With GGA-PBEsol, we obtain for Zr2TiNbN4(11-20) surface (space group P-6m2, hexagonal) (slab thickness = 7.6 Å) a density of states within about 0.2 eV of the Fermi level of 0.595 states/eV per atom.
Calculations on CoPd(0001) surface (space group R-3m, rhombohedral) (slab thickness = 8.4 Å) with GAM (remark: doubtful: it includes the strain energy of another functional's geometry) yield a surface energy of 0.9 J/m².
With r²SCAN, we obtain for the point defect Mn_Fe in WFePd6 (space group P4/mmm, tetragonal) (1 in every 4 substituted) a substitution energy of -1.4 eV.
Calculations on RuRh2Co (space group R-3m) with MACE-MPA-0 (machine-learned potential) yield a volume of 14 Å³ per atom.
With HSE03, we obtain for the point defect Au_Cu (site 1 of 4) in Pt5Cu4 (space group P1, triclinic) (1 in every 16 substituted) a density of states within about 0.4 eV of the Fermi level of 0.588 states/eV per atom.
With GGA-PBEsol, we obtain for Mg2NiGa3 (space group Cmcm, orthorhombic) a lowest optical phonon at the zone centre (negative if imaginary) of 58.95 cm⁻¹.
With SevenNet-0 (machine-learned potential), we obtain for Co10NiCu (space group P3m1) an elastic constant C44 of 42.68 GPa and a Poisson's ratio (Hill average) of 0.326.
Calculations on the point defect Ru_Rh (4-fold site) in Sr2Rh3AgSb4 (space group P-4m2, tetragonal) (16.7% Ru-doped) with GGA-PBEsol (remark: doubtful) yield a net spin moment of the cell of 0.310 μB.